Calculated properties

With harmonic transition-state theory on r2SCAN+rVV10//rev-vdW-DF2, we obtain for the surface reaction N2H4(ads) → 2 NH2(ads) on Rh(111) with CH2CHCH2 preadsorbed at a coverage of 2.0 nm⁻² (cell cross-section 1.01 nm^2) (remark: the same calculation in rev-vdW-DF2 missed its lab check on clean surfaces' barriers; the slab's lower magnetic state isn't used) a decadic logarithm of the forward rate coefficient in s⁻¹ at 200 °C of 8.8, a decadic logarithm of the forward rate coefficient in s⁻¹ at 300 °C of 9.4, a decadic logarithm of the forward rate coefficient in s⁻¹ at 400 °C of 9.8 and a log10 of the site-normalized backward rate constant in s⁻¹ at unit coverages, 300 °C of -4.7.
Calculations on the dissociation of adsorbed CH3NC(CH3)NCH2 into adsorbed CH3NC(CH3)NCH and H on the Co/Si-terminated CoSi(100) surface with harmonic transition-state theory on r2SCAN+rVV10//rev-vdW-DF2 (remark: the same calculation in rev-vdW-DF2 missed its lab check on barriers; the slab's lower magnetic state isn't used) yield a decadic logarithm of the forward rate coefficient in s⁻¹ at 200 °C of 5.5, a decadic logarithm of the forward rate coefficient in s⁻¹ at 300 °C of 6.9, a decadic logarithm of the forward rate coefficient in s⁻¹ at 400 °C of 7.9, a log10 of the site-normalized backward rate constant in s⁻¹ at unit coverages, 300 °C of 9.6 and a log10 γ at 300 °C, γ = reaction probability per gas-surface collision of 0.0.
Calculations on the surface reaction N2H4(ads) → 2 NH2(ads) on Mo(110) with (CH3)3CN preadsorbed at a coverage of 1.7 nm⁻² (cell cross-section 1.75 nm^2) with harmonic transition-state theory on optB88-vdW//rev-vdW-DF2 (remark: the same calculation in rev-vdW-DF2 missed its lab check on clean surfaces' barriers) yield a decadic logarithm of the forward rate coefficient in s⁻¹ at 200 °C of 12.1, a decadic logarithm of the forward rate coefficient in s⁻¹ at 300 °C of 12.4, a decadic logarithm of the forward rate coefficient in s⁻¹ at 400 °C of 12.6 and a log10 of the site-normalized backward rate constant in s⁻¹ at unit coverages, 300 °C of -13.1.
With harmonic transition-state theory on optB88-vdW//rev-vdW-DF2, we obtain for the reaction Co(acac)* + O* → Co(CH3C(O)CHC(CH2)O)* + OH* on Co(0001) (acac: acetylacetonate) (remark: the same calculation in rev-vdW-DF2 missed its lab check on barriers; the barrier may be too low, as DFT didn't follow the whole path) a log10 of the forward reaction rate per site in s⁻¹ at unit coverages and 200 °C of 2.7, a log10 of the forward reaction rate per site in s⁻¹ at unit coverages and 300 °C of 4.4, a log10 of the forward reaction rate per site in s⁻¹ at unit coverages and 400 °C of 5.6 and a log10 of the site-normalized backward rate constant in s⁻¹ at unit coverages, 300 °C of 4.7.
With harmonic transition-state theory on RPBE//rev-vdW-DF2, we obtain for CHOH* ⟶ COH* + H* at the Si-terminated (011) facet of PtSi (lattice constants b < a < c) a decadic logarithm of the forward rate coefficient in s⁻¹ at 200 °C of -3.0, a decadic logarithm of the forward rate coefficient in s⁻¹ at 300 °C of -0.2 and a decadic logarithm of the forward rate coefficient in s⁻¹ at 400 °C of 1.7.
With harmonic transition-state theory on rev-vdW-DF2, we obtain for Al(C2H5)Cl(ads) → AlCl(ads) + C2H5(ads) on mixed-terminated (Al/Ir) IrAl(110) (remark: this method missed its lab check on barriers) a decadic logarithm of the forward rate coefficient in s⁻¹ at 200 °C of 6.1, a decadic logarithm of the forward rate coefficient in s⁻¹ at 300 °C of 7.1, a decadic logarithm of the forward rate coefficient in s⁻¹ at 400 °C of 7.9 and a log10 of the site-normalized backward rate constant in s⁻¹ at unit coverages, 300 °C of 5.4.
With harmonic transition-state theory on RPBE//rev-vdW-DF2, we obtain for SiI2N(CH3)2* → SiIN(CH3)2* + I* on the Si-terminated Mo3Si(110) surface (remark: the saddle has no imaginary mode on a rigid slab) a decadic logarithm of the forward rate coefficient in s⁻¹ at 200 °C of 11.2, a decadic logarithm of the forward rate coefficient in s⁻¹ at 300 °C of 11.3, a decadic logarithm of the forward rate coefficient in s⁻¹ at 400 °C of 11.3 and a log10 of the site-normalized backward rate constant in s⁻¹ at unit coverages, 300 °C of 13.1.
Calculations on the dissociation of adsorbed CH3F into adsorbed CH3 and F on Ir(211) with harmonic transition-state theory on r2SCAN+rVV10//rev-vdW-DF2 (remark: the same calculation in rev-vdW-DF2 missed its lab check on barriers) yield a decadic logarithm of the forward rate coefficient in s⁻¹ at 200 °C of -0.2, a decadic logarithm of the forward rate coefficient in s⁻¹ at 300 °C of 2.0, a decadic logarithm of the forward rate coefficient in s⁻¹ at 400 °C of 3.5, a log10 of the site-normalized backward rate constant in s⁻¹ at unit coverages, 300 °C of -11.7 and a log10 γ at 300 °C, γ = reaction probability per gas-surface collision of -8.6.
With harmonic transition-state theory on optB88-vdW//rev-vdW-DF2, we obtain for the dissociation of adsorbed CH3 into adsorbed CH2 and H on Ru(0001) (remark: the same calculation in rev-vdW-DF2 missed its lab check on barriers) a decadic logarithm of the forward rate coefficient in s⁻¹ at 200 °C of 8.8, a decadic logarithm of the forward rate coefficient in s⁻¹ at 300 °C of 9.6, a decadic logarithm of the forward rate coefficient in s⁻¹ at 400 °C of 10.1 and a log10 of the site-normalized backward rate constant in s⁻¹ at unit coverages, 300 °C of 7.5.
Calculations on the reaction SiFI3* → SiI3* + F* on Ni-terminated δ-Ni2Si(100) (axes b < a < c) with harmonic transition-state theory on optB88-vdW//rev-vdW-DF2 (remark: the same calculation in rev-vdW-DF2 missed its lab check on barriers; only an estimate, as no saddle converged; further bonds break past the saddle) yield a decadic logarithm of the forward rate coefficient in s⁻¹ at 200 °C of 7.3, a decadic logarithm of the forward rate coefficient in s⁻¹ at 300 °C of 8.3, a decadic logarithm of the forward rate coefficient in s⁻¹ at 400 °C of 9.0, a log10 of the site-normalized backward rate constant in s⁻¹ at unit coverages, 300 °C of 2.5 and a log10 γ at 300 °C, γ = reaction probability per gas-surface collision of 0.0.
With harmonic transition-state theory on rev-vdW-DF2, we obtain for the reaction W((CH3)3CN)2(N(CH3)2)2* → W(CH3C(CH2)(CH3)N)((CH3)3CN)(N(CH3)2)2* + H* on Si-terminated tetragonal WSi2(112) (remark: this method missed its lab check on barriers) a decadic logarithm of the forward rate coefficient in s⁻¹ at 200 °C of -3.1, a decadic logarithm of the forward rate coefficient in s⁻¹ at 300 °C of -0.4, a decadic logarithm of the forward rate coefficient in s⁻¹ at 400 °C of 1.6, a log10 of the site-normalized backward rate constant in s⁻¹ at unit coverages, 300 °C of -8.5 and a log10 γ at 300 °C, γ = reaction probability per gas-surface collision of -0.5.
With harmonic transition-state theory on rev-vdW-DF2, we obtain for the reaction CH3CH2CH2* → CH3CHCH2* + H* on Mo/N-terminated β-Mo2N(001) (remark: this method missed its lab check on barriers) a decadic logarithm of the forward rate coefficient in s⁻¹ at 200 °C of 10.3, a decadic logarithm of the forward rate coefficient in s⁻¹ at 300 °C of 10.8, a decadic logarithm of the forward rate coefficient in s⁻¹ at 400 °C of 11.1 and a log10 of the site-normalized backward rate constant in s⁻¹ at unit coverages, 300 °C of 5.7.
With harmonic transition-state theory on optB88-vdW//rev-vdW-DF2, we obtain for the reaction Ta(NH2)I2* → TaI2* + NH2* on N-terminated ε-TaN(10-11) (remark: the same calculation in rev-vdW-DF2 missed its lab check on barriers) a decadic logarithm of the forward rate coefficient in s⁻¹ at 200 °C of 5.3, a decadic logarithm of the forward rate coefficient in s⁻¹ at 300 °C of 6.6, a decadic logarithm of the forward rate coefficient in s⁻¹ at 400 °C of 7.6 and a log10 of the site-normalized backward rate constant in s⁻¹ at unit coverages, 300 °C of 4.0.
With harmonic transition-state theory on optB88-vdW//rev-vdW-DF2, we obtain for the reaction N2* → 2 N* on Ru/Si-terminated CsCl-type RuSi(110) (remark: the same calculation in rev-vdW-DF2 missed its lab check on barriers; a much lower path may exist) a decadic logarithm of the forward rate coefficient in s⁻¹ at 200 °C of -15.2, a decadic logarithm of the forward rate coefficient in s⁻¹ at 300 °C of -10.5, a decadic logarithm of the forward rate coefficient in s⁻¹ at 400 °C of -7.3, a log10 of the site-normalized backward rate constant in s⁻¹ at unit coverages, 300 °C of -6.1 and a log10 γ at 300 °C, γ = reaction probability per gas-surface collision of -21.7.
With harmonic transition-state theory on rev-vdW-DF2, we obtain for CH3C(CH)CH(ads) → CH3CCH(ads) + CH(ads) on mixed-terminated (Al/Ni) NiAl(110) (remark: this method missed its lab check on barriers) a decadic logarithm of the forward rate coefficient in s⁻¹ at 200 °C of 2.6, a decadic logarithm of the forward rate coefficient in s⁻¹ at 300 °C of 4.4, a decadic logarithm of the forward rate coefficient in s⁻¹ at 400 °C of 5.6 and a log10 of the site-normalized backward rate constant in s⁻¹ at unit coverages, 300 °C of 4.8.
With harmonic transition-state theory on RPBE//rev-vdW-DF2, we obtain for the surface reaction C2H5(a) → C2H4(a) + H(a) on the Al termination of θ-CuAl2(001) in the presence of preadsorbed O (10.9 atoms per nm²) (cell cross-section 1.46 nm^2) (remark: the surface itself rearranges; an adsorbed state may be short-lived; the layer has a lower arrangement that the search missed; may include a further rebuilding of the surface) a decadic logarithm of the forward rate coefficient in s⁻¹ at 200 °C of -2.9, a decadic logarithm of the forward rate coefficient in s⁻¹ at 300 °C of -0.2 and a decadic logarithm of the forward rate coefficient in s⁻¹ at 400 °C of 1.8.